Al₇Cu₅Zr (#44) by DFT-r2SCAN → average Bader charge of Zr 1.25 e, average Bader charge of Cu -1.43 e, average Bader charge of Al 0.84 e
CuAgTl₂Cl₅ (#36) by r2SCAN+U+rVV10 → maximum sphere-projected spin moment 0.29 μ_B, average spin splitting within 1 eV below the valence band maximum 0.006 eV, average spin splitting in the lowest 1 eV of unoccupied states 0.002 eV, relative energy of the lowest-lying non-altermagnetic spin structure (lowest altermagnet taken as zero) 0.3 meV per magnetic atom
alpha-V2O5 (Pmmn) by r2SCAN+rVV10 → bulk/shear modulus ratio 1.99, vl 6.14 km s⁻¹, vt 3.37 km s⁻¹, vm 3.76 km s⁻¹, θ_Debye 484 K, minimal lattice thermal conductivity (k_min) 1.3 W m⁻¹ K⁻¹
Pd₃Rh (#139) by DFT-r2SCAN → average Bader volume per Rh atom 14.8 Å3, average Bader volume per Pd atom 14.7 Å3